{"compound": "trigonal CsScMnI6", "space_group": "#149", "system": "+3% (0001) biaxial strain", "method": "MGGAC", "magnetization M [μB per atom]": 0.56}
{"compound": "WC-type VC", "method": "SCAN", "magnetization M [μB per atom]": 0.41}
{"compound": "rhombohedral Ba2MnB2O6", "space_group": "#166", "method": "DFT-LDA", "remark": "not the ground state", "magnetization M [μB per atom]": 0.45}
{"compound": "tetragonal Ag4MoTe4", "space_group": "#121", "method": "HSE06 hybrid DFT", "magnetization M [μB per atom]": 0.22}
{"compound": "TiTe2", "space_group": "Pa-3", "method": "DFT-LDA", "magnetization M [μB per atom]": 0.00}
{"compound": "tetragonal Fe3Cu", "space_group": "#123", "system": "lattice fixed to that of Fe3Ir", "method": "WC", "magnetization M [μB per atom]": 1.89}
{"compound": "tetragonal Ti2Fe2RhPtAl2", "space_group": "#115", "method": "AM05", "remark": "doubtful", "magnetization M [μB per atom]": 0.02}
{"compound": "rhombohedral Fe5Al2C3", "space_group": "#166", "method": "DFT (PBEsol)", "magnetization M [μB per atom]": 0.37}
{"compound": "hexagonal RbFeI3", "space_group": "#194", "system": "parallel spins", "method": "LDA (VWN)", "magnetization M [μB per atom]": 0.80}
{"compound": "rhombohedral YCr2AlO6", "space_group": "#146", "system": "R3-type order, 12% pairs of dissimilar atoms", "method": "r2SCAN+rVV10", "remark": "not the ground state", "magnetization M [μB per atom]": 0.60}
{"compound": "Heusler TiFe2Ga", "method": "MS1", "remark": "doubtful", "magnetization M [μB per atom]": 0.70}
{"compound": "orthorhombic FePd4Au", "space_group": "#47", "system": "up-down-up-down spin configuration", "method": "WC", "magnetization M [μB per atom]": 0.00}
{"compound": "hexagonal MoRh3Co2", "space_group": "#187", "method": "HLE17", "magnetization M [μB per atom]": 0.81}
{"compound": "La3Fe2Sn7", "space_group": "Cmmm", "method": "DFT (PBEsol)", "magnetization M [μB per atom]": 0.17}
{"compound": "Ta5VCo10", "space_group": "Immm", "system": "+3% biaxial strain in the (001) plane", "method": "r2SCAN meta-GGA", "remark": "doubtful: it relaxed to a cell whose proportions differ from the given one's by over 8%", "magnetization M [μB per atom]": 0.57}
{"compound": "tetragonal Nb2Co4AlGa", "space_group": "#123", "system": "P4/mmm-type order, 67% pairs of dissimilar atoms", "method": "r2SCAN meta-GGA", "magnetization M [μB per atom]": 0.51}